Formula & Symmetry & Functional & Result \\
\hline
Ni5Au3 & Cmmm, No. 65 & DFT (r2SCAN) & mean Bader charge (Ni) 0.26 e; mean Bader charge (Au) -0.43 e \\
Sc6As3P2S & C2/m, No. 12 & DFT (r2SCAN) & mean Bader charge (Sc) 1.69 e; mean Bader charge (As) -1.69 e; mean Bader charge (P) -1.80 e; mean Bader charge (S) -1.48 e \\
CaYMgZn & F-43m, No. 216 & DFT (r2SCAN) & mean Bader charge (Ca) 1.26 e; mean Bader charge (Y) 1.14 e; mean Bader charge (Mg) -0.59 e; mean Bader charge (Zn) -1.81 e \\
Li2AgNbS4 & Pmn2_1, No. 31 & DFT (r2SCAN) & mean Bader charge (Li) 0.89 e; mean Bader charge (Ag) 0.48 e; mean Bader charge (Nb) 1.97 e; mean Bader charge (S) -1.06 e \\
Ce(IO3)2F2 & Pna2_1, No. 33 & DFT (r2SCAN) & mean Bader charge (Ce) 2.62 e; mean Bader charge (I) 2.73 e; mean Bader charge (O) -1.12 e; mean Bader charge (F) -0.70 e \\
GdRuO4 & P-1, No. 2 & DFT (r2SCAN) & mean Bader charge (Gd) 2.21 e; mean Bader charge (Ru) 2.15 e; mean Bader charge (O) -1.09 e \\
La4TaN5 & I4, No. 79 & DFT (r2SCAN) & mean Bader charge (La) 1.62 e; mean Bader charge (Ta) 2.36 e; mean Bader charge (N) -1.77 e \\
CrB2O4 & C2/c & r2SCAN+U & mean Bader charge (Cr) 1.53 e; mean Bader charge (B) 2.43 e; mean Bader charge (O) -1.60 e \\
Ni5Pt & Cmmm, No. 65 & DFT (r2SCAN) & mean Bader charge (Ni) 0.14 e; mean Bader charge (Pt) -0.68 e \\
CdZnAsBr & R3m, No. 160 & r2SCAN+rVV10 & mean Bader charge (Cd) 0.70 e; mean Bader charge (Zn) 0.56 e; mean Bader charge (As) -0.70 e; mean Bader charge (Br) -0.56 e \\
Cs2ZrSe3 & Cmcm, No. 63 & r2SCAN+rVV10 & mean Bader charge (Cs) 0.80 e; mean Bader charge (Zr) 1.97 e; mean Bader charge (Se) -1.19 e \\
MgAl2Si2 & P-3m1, No. 164 & DFT (r2SCAN) & mean Bader charge (Mg) 1.62 e; mean Bader charge (Al) 1.89 e; mean Bader charge (Si) -2.70 e \\
Mg2Ni4Ga3 & Cmce, No. 64 & DFT (r2SCAN) & mean Bader charge (Mg) 1.60 e; mean Bader charge (Ni) -0.74 e; mean Bader charge (Ga) -0.09 e \\
Na2Ta2SeS3 & P3m1, No. 156 & DFT (r2SCAN) & mean Bader charge (Na) 0.84 e; mean Bader charge (Ta) 1.58 e; mean Bader charge (Se) -1.11 e; mean Bader charge (S) -1.24 e \\
Li2MgHfSe4 & P2/m, No. 10 & DFT (r2SCAN) & mean Bader charge (Li) 0.91 e; mean Bader charge (Mg) 1.69 e; mean Bader charge (Hf) 2.14 e; mean Bader charge (Se) -1.41 e \\
FrNa2NbO4 & I-42m, No. 121 & DFT (r2SCAN) & mean Bader charge (Fr) 0.84 e; mean Bader charge (Na) 0.89 e; mean Bader charge (Nb) 2.62 e; mean Bader charge (O) -1.31 e \\
AgIrF6 & C2/m & DFT (r2SCAN) & mean Bader charge (Ag) 0.99 e; mean Bader charge (Ir) 2.46 e; mean Bader charge (F) -0.57 e \\
Ca3Ga2 & P4/mbm, No. 127 & DFT (r2SCAN) & mean Bader charge (Ca) 1.21 e; mean Bader charge (Ga) -1.81 e \\
CoTi4(PO4)6 & R-3, No. 148 & r2SCAN+U & mean Bader charge (Co) 1.51 e; mean Bader charge (Ti) 2.51 e; mean Bader charge (P) 3.91 e; mean Bader charge (O) -1.46 e \\
Y5ZrN6 & C2/m, No. 12 & DFT (r2SCAN) & mean Bader charge (Y) 1.91 e; mean Bader charge (Zr) 2.22 e; mean Bader charge (N) -1.96 e \\
Li6IrO6 & R-3 & DFT (r2SCAN) & mean Bader charge (Li) 0.90 e; mean Bader charge (Ir) 2.23 e; mean Bader charge (O) -1.27 e \\
C12H13Br2OP & Cc, No. 9 & r2SCAN+rVV10 & mean Bader charge (C) -0.19 e; mean Bader charge (H) 0.07 e; mean Bader charge (P) 3.15 e; mean Bader charge (O) -1.51 e; mean Bader charge (Br) -0.16 e \\
La2Pd4AuAl3 & P-4m2, No. 115 & DFT (r2SCAN) & mean Bader charge (La) 1.61 e; mean Bader charge (Pd) -1.61 e; mean Bader charge (Au) -0.85 e; mean Bader charge (Al) 1.36 e \\
MgHfIrPt & F-43m, No. 216 & DFT (r2SCAN) & mean Bader charge (Mg) 1.62 e; mean Bader charge (Hf) 1.86 e; mean Bader charge (Ir) -1.81 e; mean Bader charge (Pt) -1.68 e \\